Fe2K2O5Rb4 in Cm, no. 8, neutral O monovacancy (site 2 of 3), relative to the pure elements, supercell of 26 atoms by SOGGA (remark: doubtful: it includes the strain energy of another functional's geometry) -> E_form 4.68 eV
SiGe in R3, neutral Ge-on-Si antisite (next to 2 Ge and 2 Si), 32-atom cell, Ge-rich by PET-MAD-S 1.6 (machine-learned potential) -> E_form 0.36 eV
ordered HfS1.5Se0.5 in P2_1/m, no. 11, neutral S monovacancy (site 2 of 3), relative to the pure elements, supercell of 24 atoms by SevenNet-0 (machine-learned potential) (remark: doubtful: it includes the strain energy of another functional's geometry) -> E_form 2.93 eV
Ca2Cu4ZnGe3 in P-4m2, neutral Zn-on-Cu antisite (site 2 of 3), 30-atom cell, from the pure elements by r²SCAN (remark: doubtful: it includes the strain energy of another functional's geometry) -> E_form -0.08 eV
Al2CNTa4 in P-3m1, no. 164, neutral O interstitial, relative to the pure elements, supercell of 32 atoms by GGA-PBEsol -> E_form -2.39 eV
Al4NiPt2Ru in I4/mmm, no. 139, neutral Ni antisite on the Ru site, relative to the pure elements, supercell of 32 atoms by WC (remark: doubtful: it includes the strain energy of another functional's geometry) -> E_form 0.51 eV
F4O2OsRb2 in C2/m, no. 12, neutral F monovacancy, relative to the pure elements, supercell of 36 atoms by r²SCAN -> E_form 4.18 eV
PtPdSi in Pnma, neutral Si vacancy, 24-atom cell, from the pure elements by PET-OMAD-S (machine-learned potential) -> E_form 2.55 eV
Zr4GaC2 in Cmcm, neutral Zr-on-Ga antisite, 42-atom cell, from the pure elements by r2SCAN+SOC (remark: doubtful: it includes the strain energy of another functional's geometry) -> E_form 3.42 eV
Cu9Ga2Zn in P4/mmm, no. 123, neutral Cu monovacancy (site 2 of 4), relative to the pure elements, supercell of 48 atoms by r²SCAN -> E_form 0.79 eV
Al2Bi2O7Sr in R32, no. 155, neutral O monovacancy (2-fold site), relative to the pure elements, supercell of 48 atoms by HSE -> E_form 5.87 eV
Ga2In2SSe3 in Pm, no. 6, neutral Se antisite on the S site (next to 3 Ga), relative to the pure elements, supercell of 32 atoms by BEEF-vdW (remark: doubtful: it includes the strain energy of another functional's geometry) -> E_form 0.20 eV